DFT results

- La3Ta2N6 (space group I4/mmm): DFT-r2SCAN energy below which phonons contribute half of the electrical resistivity at 77 K 13 meV
- CrB-type TaB: PBEsol + SOC energy below which phonons contribute half of the electrical resistivity at 77 K 21 meV